- AlPt (space group P2_13, #198), substrate-free layer, 1.22 nm thick, parallel to the (100) plane, 10-atomic-layer slab, both surfaces Al/Pt-terminated and cut 0.92 Å above the next Al/Pt layer, ordered O adlayer on the top surface at 4.2 atoms/nm²: PBEsol on rescaled r²SCAN geometries (remark: not checked against measurements) E_ads per O atom (vs. ½ O2, negative = exothermic, ZPE excluded) -2.74 eV